DFT results

compound & case & theory & remark & result \\
\hline
normal Si-Si bond in the near-interface region of SiO$_{2}$ on (001)-oriented Si (model 3) & 1.5 Å deep in the Si from interface 1, site with 1 O and 3 Si bonds & HSE06 & one site in one model; one charge is only metastable; this method missed its lab check & E(+2/0) − E$_{V}$, with E$_{V}$ of Si -0.69 eV; thermodynamic transition level (+2/0), energy below the conduction band minimum of Si 1.82 eV; (+2/0) charge transition level above the VBM of amorphous SiO$_{2}$ 2.73 eV; (+2/0) charge transition level below the CBM of amorphous SiO$_{2}$ 4.74 eV \\
interstitial H near the interfaces of HfO$_{2}$ over SiO$_{2}$ on Si(110) & 2.7 Å into the amorphous SiO2 from interface 4, the lower (110) face of Si against SiO2, bonded to 1 O at charge +1, bonded to 1 H at charge -1 & HISS & one site in one model; a metastable level in HSE06; the defect moves or rebonds away from this site; its depth differs with its charge; the same calculation in HSE06 missed its lab check & E(+1/0) − E$_{V}$, with E$_{V}$ of Si 1.10 eV \\
an N vacancy near the interface of Si3N4 on Si(111) & 4.2 Å into the amorphous Si3N4 from interface 2, at a site bonded to 3 Si & HSE06 & one site in one model; includes a wider rearrangement of the stack; not converged with the cell's size; this method missed its lab check & E(+1/0) − E$_{V}$, with E$_{V}$ of Si 0.75 eV; thermodynamic transition level (+1/0), energy below the conduction band minimum of Si 0.38 eV; (+1/0) charge transition level above the VBM of amorphous Si$_{3}$N$_{4}$ 2.08 eV; (+1/0) charge transition level below the CBM of amorphous Si$_{3}$N$_{4}$ 2.36 eV \\
dangling bond on a silicon atom with two nitrogen and one oxygen nearest neighbors, in the vicinity of the Si$_{4}$O$_{5}$N$_{2}$/Si(001) interface & within non-crystalline Si$_{4}$O$_{5}$N$_{2}$, 4.1 Å from interface no. 1 & HISS & one site in one model; the same calculation in HSE06 missed its lab check & E(+1/0) − E$_{V}$, with E$_{V}$ of Si 0.05 eV \\
trivalent Si center back-bonded to two Si atoms and one O atom near the Si(001)/HfO$_{2}$ interface & in the silicon, 0.5 Å away from interface 1 with HfO$_{2}$, top (001) face & TASK & one site in one model; one charge is only metastable; the same calculation in HSE06 failed its lab check & E(+1/0) − E$_{V}$, with E$_{V}$ of Si -0.03 eV \\